Simulation summary

We ran r2SCAN+rVV10 on the reaction F* + SiF3* → SiF4 (ligand's removal by a reducing agent's fragment; following SiF4 → SiF3* + F*; the grafted Si is bonded to one Pt of the surface) on clean Pt(111) (1.07 nm² slab cell) (remark: its electronic state is in doubt) and found that its Bader charge of reacting Si (TS) is 3.17 e and its Bader charge of reacting F (TS) is -0.65 e.
When the etch step (*Si)3CH + H(g) → (*Si)2CH2 + *Si• (H• breaking the C-Si back bond, from the C side) on 4H-SiC(0001̄) with a monolayer of H (one on each outermost C atom) (periodic slab with a lateral area of 0.98 nm²) is calculated with r2SCAN+rVV10 (remark: on the hexagonally stacked one of this polytype's two terraces; charges from the smooth valence density), the QTAIM charge of the reacting Si atom in the transition state is 2.66 e, the QTAIM charge of the reacting C atom in the transition state is -1.81 e and the QTAIM charge of the reacting H atom in the transition state is -0.09 e.